DFT results

When the reaction O-H* + CCTBA → O-Co2(CO)6(C6H10·H)* (CCTBA = dicobalt hexacarbonyl tert-butylacetylene) at a full inhibitor layer of (dimethylamino)trimethylsilane (bound by SiMe3(NMe2) + H* → SiC3H9* + C2H7N; 2.8 per nm²) on a-SiO2 with a surface OH coverage of 4.1 per nm² (supercell area 1.45 nm², p_gas = 10 Pa) is calculated with transition-state theory on HSE06-D3(BJ)//r²SCAN+rVV10 (remark: not checked against measurements; a structure isn't fully relaxed; from a constrained structure, not a true saddle; one patch of a glass that a learned potential made; other bonds change too; the final products' energy is unknown; the slab has a lower form; with estimated vibrations), the common logarithm of the net per-site reaction rate in s⁻¹ at 150 °C, competition from other reactions ignored is -44.3, the common logarithm of the net per-site reaction rate in s⁻¹ at 250 °C, competition from other reactions ignored is -36.5 and the common logarithm of the net per-site reaction rate in s⁻¹ at 350 °C, competition from other reactions ignored is -31.1.
We ran rev-vdW-DF2//r²SCAN+rVV10 on a full inhibitor layer of dichlorodimethylsilane (bound by SiMe2Cl2 → SiC2H6Cl* + Cl*) on clean (111) facet of Cu (1.48 nm² supercell, coverage of 2.0 molecules/nm²) (remark: r2SCAN+rVV10 missed its lab check on layers' densities and losses; this layer may not form) and found that its average ΔE of reaction per molecule is -0.87 eV.
We ran transition-state theory on r²SCAN+rVV10 on Mo(CO)6 adsorbed on a full inhibitor layer of octylphosphonic acid (bound by OctPO3H2 → OctPO3H2*; 4.5 per nm²) on a-Al2O3 with a surface OH coverage of 7.2 per nm² (1.11 nm² periodic slab model) (remark: not checked against measurements; one patch of a glass that a learned potential made; the reference layer relaxed to a lower form; the slab has a lower form; with estimated vibrations) and found that its Arrhenius activation energy Ea,des for desorption of the intact molecule, T = 250 °C is 0.41 eV, its log10 of the pre-exponential factor for molecular desorption in s⁻¹ at 250 °C is 16.4, its log10 of the first-order rate constant for molecular desorption in s⁻¹ at 150 °C is 11.5, its log10 of the first-order rate constant for molecular desorption in s⁻¹ at 250 °C is 12.5 and its log10 of the first-order rate constant for molecular desorption in s⁻¹ at 350 °C is 13.1.
We ran optB88-vdW//r²SCAN+rVV10 on the reaction Ru(dmpd)2 → C14H21Ru* + H* (by C-H scission; Ru(dmpd)2 = bis(2,4-dimethylpentadienyl)ruthenium) at a full inhibitor layer of (dimethylamino)trimethylsilane (bound by SiMe3(NMe2) → SiC5H14N* + ½ H2; 1.9 per nm²) on clean (0001) facet of Ru (1.57 nm² periodic slab model) (remark: not checked against measurements; an unconfirmed saddle; the inhibitors move aside, over an unknown barrier) and found that its ETS − EIS, with the adsorbed state as initial state (IS) is 1.70 eV.
When the reaction [C6H5S]* + Mo(CO)6 → [C6H5S]Mo(CO)5* + CO at a full inhibitor layer of benzenethiol (bound by PhSH → C6H5S* + ½ H2; 2.8 per nm²), less one molecule per cell, on clean TiN (100) facet (1.78 nm² periodic slab model) is calculated with rev-vdW-DF2//r²SCAN+rVV10 (remark: not checked against measurements; its electronic state is in doubt), the ETS − EIS, with the adsorbed state as initial state (IS) is 1.33 eV.
When the reaction HfCp(NMe2)3 → Hf(NMe2)3* + C5H5* (with further changes of bonds; HfCp(NMe2)3 = (cyclopentadienyl)tris(dimethylamido)hafnium) on NiSi(010) without adsorbates, in the Pnma convention that takes b as the shortest axis (supercell area 1.13 nm², p_gas = 10 Pa) is calculated with transition-state theory on r²SCAN+rVV10 (remark: this method missed its lab check on sticking probabilities; a lower path may exist; crowded by its periodic images; other bonds change too; the product can fall back, so it assumes a further step that takes 1 s; the slab has a lower form; with estimated vibrations), the common logarithm of the net per-site reaction rate in s⁻¹ at 150 °C, competition from other reactions ignored is -7.3, the common logarithm of the net per-site reaction rate in s⁻¹ at 250 °C, competition from other reactions ignored is -3.8, the common logarithm of the net per-site reaction rate in s⁻¹ at 350 °C, competition from other reactions ignored is -2.4 and the common logarithm of the net per-site reaction rate in s⁻¹ at 450 °C, competition from other reactions ignored is -4.6.
When the reaction O-H* + Ru(EtCp)2 → O-Ru(EtCp)* + EtCpH (Ru(EtCp)2 = bis(ethylcyclopentadienyl)ruthenium) on monoclinic HfO2(001) (aminated, bridging NH2: 3.8 nm⁻², bridging OH: 3.8 nm⁻²) (supercell area 1.06 nm², p_gas = 10 Pa) is calculated with transition-state theory on ωB97M-V//r²SCAN+rVV10 (remark: r2SCAN+rVV10 missed its lab check on sticking probabilities; a higher saddle may lie on the way; crowded by its periodic images; the slab has a lower form), the common logarithm of the net per-site reaction rate in s⁻¹ at 150 °C, competition from other reactions ignored is -19.1, the common logarithm of the net per-site reaction rate in s⁻¹ at 250 °C, competition from other reactions ignored is -15.6, the common logarithm of the net per-site reaction rate in s⁻¹ at 350 °C, competition from other reactions ignored is -13.2 and the common logarithm of the net per-site reaction rate in s⁻¹ at 450 °C, competition from other reactions ignored is -11.5.
We ran transition-state theory on r²SCAN+rVV10 on the reaction Si-H* + Ru(dmbd)(CO)3 → Si-Ru(CO)3(dmbd·H)* (Ru(dmbd)(CO)3 = tricarbonyl(2,3-dimethylbutadiene)ruthenium) on Si(100)-(2×1) with one Si–NH2 and one Si–H per dimer and all Si–NH2 sites along the same edge of the row (supercell area 1.18 nm², p_gas = 10 Pa) (remark: this method missed its lab check on sticking probabilities; the product can fall back, so it assumes a further step that takes 1 s; the saddle may be that of another motion; with estimated vibrations) and found that its common logarithm of the net per-site reaction rate in s⁻¹ at 150 °C, competition from other reactions ignored is -14.1, its common logarithm of the net per-site reaction rate in s⁻¹ at 250 °C, competition from other reactions ignored is -13.1, its common logarithm of the net per-site reaction rate in s⁻¹ at 350 °C, competition from other reactions ignored is -13.3 and its common logarithm of the net per-site reaction rate in s⁻¹ at 450 °C, competition from other reactions ignored is -13.5.
When the reaction N-[C6H12BO2]* + Hf(NMe2)4 → N-Hf(NMe2)3* + [C6H12BO2]NMe2 (Hf(NMe2)4 = tetrakis(dimethylamido)hafnium) at a full inhibitor layer of pinacolborane (bound by HBpin + H* → BC6H12O2* + H2; 1.7 per nm²), less one molecule per cell, on a-Si3N4 with an areal density of 4.3 per nm² for NH2 and 4.3 per nm² for NH (1.16 nm² periodic slab model) is calculated with optB88-vdW//r²SCAN+rVV10 (remark: not checked against measurements; its edge-sharing tetrahedra may be unusually reactive; one patch of a glass that a learned potential made; the slab has a lower form), the apparent activation energy relative to the separated reactants is 0.91 eV, the reaction energy to the adsorbed products, relative to the separated reactants is 0.15 eV and the reaction energy between isolated reactants and isolated products is -0.59 eV.
We ran rev-vdW-DF2//r²SCAN+rVV10 on the reaction HfCp2Me2 → Hf(C5H5)2Me* + Me* (HfCp2Me2 = bis(cyclopentadienyl)dimethylhafnium) at a full inhibitor layer of butanethiol (bound by BuSH → C4H9S* + ½ H2; 6.1 per nm²), less one molecule per cell, on clean (110) facet of W (1.48 nm² periodic slab model) (remark: not checked against measurements; from a constrained structure, not a true saddle; the reference layer relaxed to a lower form) and found that its apparent activation energy relative to the separated reactants is 4.15 eV and its ETS − EIS, with the adsorbed state as initial state (IS) is 4.67 eV.
When the reaction O-H* + Ru(EtCp)2 → O-Ru(EtCp)* + EtCpH (Ru(EtCp)2 = bis(ethylcyclopentadienyl)ruthenium) at a full inhibitor layer of (dimethylamino)trimethylsilane (bound by SiMe3(NMe2) + H* → SiC3H9* + C2H7N; 2.8 per nm²), less one molecule per cell, on wurtzite-phase ZnO(0001) hydroxylated to a coverage of 5.6 bridge-bonded OH per nm² (supercell area 1.44 nm², p_gas = 10 Pa) is calculated with transition-state theory on optB88-vdW//r²SCAN+rVV10 (remark: not checked against measurements; an unconfirmed saddle; the polar slab has an unscreened field; with estimated vibrations), the Arrhenius activation energy of the reaction from the adsorbed state at 250 °C is 2.22 eV, the decadic logarithm of the rate coefficient in s⁻¹ for reaction out of the adsorbed state at 250 °C is -8.5, the base-10 logarithm of the reverse rate coefficient in s⁻¹ at 250 °C is 9.1 and the log10 of the reactive sticking coefficient at 250 °C is -16.1.
When the reaction MoO2Cl2 → MoO2Cl2* (between the inhibitors) at a full inhibitor layer of butanethiol (bound by BuSH → C4H9S* + ½ H2; 6.5 per nm²), less one molecule per cell, on clean NiAl (110) facet (0.92 nm² periodic slab model) is calculated with rev-vdW-DF2//r²SCAN+rVV10 (remark: not checked against measurements; the reference layer relaxed to a lower form), the reaction energy to the adsorbed products, relative to the separated reactants is -1.69 eV.